DFT results

r²SCAN gives Ba5Si2N6 [P2_12_12_1] a distance to the next valence band of 0.00 eV.
r²SCAN predicts that AgMnS2 [P-1] has an energy above hull of 2 meV/atom, a cohesive energy of 3.62 eV/atom and a density of 5.04 g/cm³.
r2SCAN+rVV10 shifted to the HSE06 gap predicts that Tl3Mg2SnCl9 [P-3m1] has an onset of direct absorption at 1 per μm of 4.18 eV, a calculated onset above band gap of 0.29 eV, an onset of direct absorption at 10 per μm of 4.83 eV, a direct absorption at 589 nm of 0.00 per μm and an efficiency of an ideal solar cell 0.5 μm thick by direct absorption of 0.0 %.
r²SCAN gives Ba10CuZn4W5O30 [C2/m] a site moments (Cu) of 0.70 μB.
r2SCAN+rVV10 gives K2IF [P4/nmm] an electron density of states mass of 0.40 m_e, an effective density of conduction states at 300 K of 6.4e+18 per cm³, a distance to the next conduction band of 0.58 eV, a hole mass of 2.9 m_e, a hole density of states mass of 6.0 m_e and an effective density of valence states at 300 K of 3.7e+20 per cm³.
GW (G0W0@r2SCAN) gives BaZnBe2(BO3)2F2 [P-3] a calculated least direct gap of 8.89 eV, a quasiparticle weight at valence top of 0.81, a quasiparticle weight at conduction bottom of 0.86, a calculated band gap with spin-orbit coupling of 8.58 eV and a calculated least direct gap with spin-orbit coupling of 8.89 eV.
r²SCAN predicts that Hf4PdAl [I422] has a bulk modulus of 128 GPa.
r²SCAN predicts that Pd5Cu2Si [Pbam] has a unscreened plasma energy of free electrons of 4.00 eV, a least unscreened plasma energy over polarisations of 3.62 eV, a plasmonic quality −ε1/ε2 at 633 nm of 0.43, a sunlight absorbed by an opaque piece of 36 %, a daylight through a 10 nm film of 27 % and a width of hyperbolic range of 0.00 eV.